First-principles data

At the PBEsol on r²SCAN+rVV10 geometries level, rutile TiO2 with 4 interstitial H and 1 Ti vacancy in 16 formula units (most stable configuration found, fully relaxed, C2/m symmetry, ideal rutile axes, a ≤ b) (remark: not checked against measurements) shows a mean Born dynamical charge of titanium in the a direction of 5.93 e, a ⟨Z*<sub>bb</sub>⟩ of Ti of 5.93 e, a ⟨Z*<sub>cc</sub>⟩ of Ti of 7.30 e, a mean Born dynamical charge of oxygen in the a direction of -2.88 e, a ⟨Z*<sub>bb</sub>⟩ of O of -2.88 e and a ⟨Z*<sub>cc</sub>⟩ of O of -3.52 e.